First-principles data

Crystal, Space group, Case, Functional, Remark, Result
α-cristobalite SiO2(101) with 4.9 single silanols per nm², -, "reaction O-Ru(C5H5)* + H2O + H2O → O-Ru(OH)* + CpH + H2O (co-reactant's ligand exchange; following O-H* + RuCp2 → O-Ru(C5H5)* + CpH; the grafted Ru is bonded to one O and one OH of the surface), 1.63 nm² cell", ωB97M-V//r2SCAN+rVV10, not checked against measurements, "E_ads of both co-adsorbed molecules before reaction (negative if bound) -1.61 eV; E_rxn (separated products vs. separated reactants) 2.44 eV; reaction energy ΔE, separated reactants → separated products, at the most favorable site found 2.29 eV"
substitutional Cu atom in the top layer of Rh(111), -, -, r2SCAN+rVV10 on rescaled rev-vdW-DF2 geometries, the same calculation in rev-vdW-DF2 missed its lab check on pure metals; the slab may have a lower magnetic state, Cu_Rh defect formation energy with chemical potentials from solid Cu and solid Rh -0.02 eV; energy of the impurity at this site relative to the same kind of site 4.3 Å deep (negative means more stable here) -0.53 eV
4H-silicon carbide, -, "beryllium-for-carbon substitution, C site with quasi-cubic stacking, spin magnetic moments of 2 μB in the +2 charge state and 3 μB in the +1 charge state, with the +2 state in a metastable atomic configuration", HSE06 hybrid DFT, it has rearranged away from the named sites; one charge is never the lowest (negative U); such energies were too low in their lab check, "vertical luminescence energy for conduction-band electron capture, initial defect charge +2 1.10 eV; vertical photoionization energy for hole emission from charge state +2 2.04 eV"
aqueous equilibrium [Fe(H2O)6]³⁺ + C6H5O7³⁻ ⇌ [Fe(C6H5O7)(H2O)3] + 3 H2O, -, "ligand, in any protonation state: citrate", ωB97M-V/SMD//B3LYP-D4 with 12 explicit outer waters, this method missed its lab check; the method's mean absolute error on like measurements is 1.8 log units, lg K for complex formation at 25 °C 16.3; standard molar Gibbs energy of reaction at 25 °C -93.1 kJ mol⁻¹
(02-21) twin boundary in corundum Al2O3, -, -, r2SCAN meta-GGA, -, "largest interstitial site radius, taken to the nearest atomic centre rather than the atom's surface 2.16 Å"
Ti(CH3CH(CH3)O)2(NH) adsorbed on N/Ti-terminated TiN(100), -, -, rev-vdW-DF2, -, net Bader charge of the adsorbate -0.49 e; Δφ on adsorption at 1.34 nm² per adsorbate -0.35 eV; largest harmonic frequency of the adsorbed species 3443 cm^-1
GaMe3 adsorbed on β-Si3N4(0001) with 6.0 NH2 and 6.0 NH per nm², -, "adsorbed without dissociation, 0.67/nm²", RPA+rSE@PBEsol//r2SCAN+rVV10, not checked against measurements, "adsorption energy, negative when adsorption is favourable -1.03 eV"
gas-phase abstraction Ru(PhEt)(chd) + CH3 → Ru(cyclo[C(CHCH3)CHCHCHCHCH])(chd) + CH4, -, "PhEt: ethylbenzene, chd: 1,3-cyclohexadiene", transition-state theory with Eckart tunneling on ωB97M-V//ωB97X-D3(BJ), not checked against measurements, log10 of the high-pressure-limit rate constant (cm³ molecule⁻¹ s⁻¹) at 100 °C -18.4; log10 of the high-pressure-limit rate constant (cm³ molecule⁻¹ s⁻¹) at 200 °C -17.5; log10 of the high-pressure-limit rate constant (cm³ molecule⁻¹ s⁻¹) at 300 °C -16.8; log10 of the high-pressure-limit rate constant (cm³ molecule⁻¹ s⁻¹) at 400 °C -16.2
gas-phase dissociative ionization e⁻ + SH(NMe2) → S(NMe2) + H⁺ + 2 e⁻, -, -, B2GP-PLYP-D3(BJ)//ωB97X-D3(BJ), not checked against measurements, minimum energy thermochemically required for the reaction at 0 K 16.38 eV
free-standing (111) slab of polar orthorhombic (Pca21) ZrO2 with 5 cation layers, -, "P ∥ c, F⁻(ads) on the P+ face and substitutional F_O on the P− face, 1 of each per 46 Å² cell", one-shot HSE06 on r2SCAN+rVV10 orbitals and geometries, this method missed its lab check; the k-mesh can miss a band edge, bulk-based ionization potential (IP) of the positive polar face 8.28 eV; ionization energy (IE) from the bulk VBM at the face with negative polarization charge 7.93 eV
"silicon (100) surface, 2×1 dimer reconstruction, with one hydrogen atom on each dimer atom", -, "reaction Si-H* + Mo(NMe2)4 → Si-NMe2* + MoH(NMe2)3 (Mo(NMe2)4 = tetrakis(dimethylamido)molybdenum), lateral cell area: 1.18 nm²", r2SCAN+rVV10, not checked against measurements, "reaction energy including product desorption, relative to the separated reactants 0.37 eV"
beta-gallium(III) oxide, "C2/m, #12", "platinum interstitial, at the global minimum of its migration energy profile", HSE06 hybrid DFT, not checked against measurements, relaxation volume in charge state 0 18.7 Å³